{"formula": "FeO3Sr2", "sg": "Immm", "case": "(001) slab, 12.4 Å thick film", "xc": "HSE06 hybrid DFT", "remark": "doubtful: it includes the strain energy of another functional's geometry", "E_surf [J m-2]": 0.67}
{"formula": "AlCsTe2", "sg": "I4/mcm", "case": "(100) slab, 13.4 Å thick film", "xc": "LAK", "remark": "doubtful: it includes the strain energy of another functional's geometry", "E_surf [J m-2]": 0.22}
{"formula": "HfMoGe", "sg": "Pnma", "case": "(100) surface, 3.5 Å film", "xc": "HSE12s", "remark": "doubtful: it includes the strain energy of another functional's geometry", "E_surf [J m-2]": 2.74}
{"formula": "AuCu3-type YTl3", "sg": "Pm-3m", "case": "(111) surface, 10.8 Å film", "xc": "PET-MAD-S 1.6 (machine-learned potential)", "E_surf [J m-2]": 0.70}
{"formula": "Al3As2Sb", "sg": "Pmn2_1", "case": "(100) slab, 12.4 Å thick film", "xc": "rVV10", "remark": "doubtful: it includes the strain energy of another functional's geometry", "E_surf [J m-2]": 0.76}
{"formula": "PtSnTe", "sg": "Pca21", "case": "(100) surface, 6.5 Å film", "xc": "HSE06 hybrid DFT", "remark": "doubtful: it includes the strain energy of another functional's geometry", "E_surf [J m-2]": 0.71}
{"formula": "Sr2PdAl", "sg": "R3m", "case": "(11-20) surface, 8.7 Å film", "xc": "HSE06 hybrid DFT", "remark": "doubtful: it includes the strain energy of another functional's geometry", "E_surf [J m-2]": 0.61}
{"formula": "CdSiPAs", "sg": "Cc", "case": "(010) surface, 4.1 Å film", "xc": "r2SCAN+D3(BJ)", "remark": "doubtful: it includes the strain energy of another functional's geometry", "E_surf [J m-2]": 0.72}
{"formula": "μ-phase Ni7Ta6", "case": "(10-11) slab, 12.3 Å thick film", "xc": "r2SCAN+rVV10", "E_surf [J m-2]": 3.31}
{"formula": "FePd2Cu", "sg": "I4/mmm", "case": "(100) surface, 5.8 Å film", "xc": "HISS", "remark": "doubtful: it includes the strain energy of another functional's geometry", "E_surf [J m-2]": 1.27}
{"formula": "Ca2CuPd2", "sg": "Immm", "case": "(100) slab, 8.5 Å thick film", "xc": "r2SCAN meta-GGA", "E_surf [J m-2]": 1.05}
{"formula": "AlBaGaTe4", "sg": "P4/nbm", "case": "(100) slab, 4.2 Å thick film", "xc": "HSE06 hybrid DFT", "E_surf [J m-2]": 0.20}
{"formula": "Hf2IrCo2", "sg": "P4/mbm", "case": "(100) surface, 9.9 Å film", "xc": "r2SCAN meta-GGA", "remark": "doubtful: the reference from which the result counts may be unsound", "E_surf [J m-2]": 1.94}
{"formula": "HfIrAl2", "sg": "Cmcm", "case": "(010) surface, 19.1 Å film", "xc": "rev-vdW-DF2", "remark": "doubtful: it includes the strain energy of another functional's geometry", "E_surf [J m-2]": 2.09}
{"formula": "YbBr2", "sg": "Pnnm", "case": "(010) surface, 10.1 Å film", "xc": "r2SCAN+D4", "remark": "doubtful: it includes the strain energy of another functional's geometry", "E_surf [J m-2]": 0.36}
{"formula": "FeN2Sr", "sg": "P2_1/c", "case": "(110) slab, 8.8 Å thick film", "xc": "DFT-LDA", "remark": "doubtful: it includes the strain energy of another functional's geometry", "E_surf [J m-2]": 1.22}
{"formula": "BaRhIn2", "sg": "Cmcm", "case": "(001) surface, 12.0 Å film", "xc": "rMS-RPBEl", "remark": "doubtful: it includes the strain energy of another functional's geometry", "E_surf [J m-2]": 0.75}
{"formula": "Fe7Ir", "sg": "I4/mmm", "case": "(100) slab, 10.1 Å thick film", "xc": "BEEF-vdW", "remark": "doubtful: it includes the strain energy of another functional's geometry", "E_surf [J m-2]": 2.38}
{"formula": "Sr3Mg2", "sg": "P4/mmm", "case": "(101) surface, 12.3 Å film", "xc": "r2SCAN meta-GGA", "E_surf [J m-2]": 0.53}
{"formula": "PRuSrZn", "sg": "P4/nmm", "case": "(100) slab, 11.8 Å thick film", "xc": "DFT (PBEsol)", "E_surf [J m-2]": 0.88}
{"formula": "Ag5Zr", "sg": "P4/mmm", "case": "(110) slab, 4.1 Å thick film", "xc": "r2SCAN+SOC", "remark": "doubtful: it includes the strain energy of another functional's geometry", "E_surf [J m-2]": 1.20}
{"formula": "AlNaSe2", "sg": "I4/mcm", "case": "(100) slab, 11.3 Å thick film", "xc": "r2SCAN meta-GGA", "E_surf [J m-2]": 0.19}
{"formula": "Br6GeTlY", "sg": "P312", "case": "(11-20) slab, 7.2 Å thick film", "xc": "r2SCAN+SOC", "remark": "doubtful: it includes the strain energy of another functional's geometry", "E_surf [J m-2]": 0.14}
{"formula": "PtTa", "sg": "P4/mmm", "case": "(101) slab, 4.6 Å thick film", "xc": "r2SCAN meta-GGA", "E_surf [J m-2]": 2.23}
{"formula": "Cd5SSe2Te2", "sg": "Cm", "case": "(010) surface, 8.8 Å film", "xc": "DFT (PBEsol)", "E_surf [J m-2]": 0.29}
{"formula": "C4Ti2VW", "sg": "R3m", "case": "(11-20) slab, 7.5 Å thick film", "xc": "PET-OMAD-S (machine-learned potential)", "E_surf [J m-2]": 3.41}
{"formula": "InPd8Sn2", "sg": "Immm", "case": "(001) slab, 18.2 Å thick film", "xc": "DFT (PBEsol)", "E_surf [J m-2]": 1.56}
{"formula": "NiRu4Zr5", "sg": "P4/mmm", "case": "(110) slab, 9.1 Å thick film", "xc": "HISS", "remark": "doubtful: it includes the strain energy of another functional's geometry", "E_surf [J m-2]": 2.30}
{"formula": "AlAuTi", "sg": "F-43m", "case": "(110) slab, 10.7 Å thick film", "xc": "DFT-LDA", "remark": "doubtful: it includes the strain energy of another functional's geometry", "E_surf [J m-2]": 2.19}
{"formula": "C49 zirconium disilicide", "case": "(100) slab, 7.3 Å thick film", "xc": "SCAN+rVV10", "remark": "doubtful: it includes the strain energy of another functional's geometry", "E_surf [J m-2]": 2.21}
{"formula": "AgIn2Ni", "sg": "Imm2", "case": "(010) slab, 10.8 Å thick film", "xc": "DFT-LDA", "remark": "doubtful: it includes the strain energy of another functional's geometry", "E_surf [J m-2]": 1.14}
{"formula": "MgHf4Zn", "sg": "P4/mmm", "case": "(101) surface, 12.2 Å film", "xc": "vdW-DF-cx", "remark": "doubtful: it includes the strain energy of another functional's geometry", "E_surf [J m-2]": 2.14}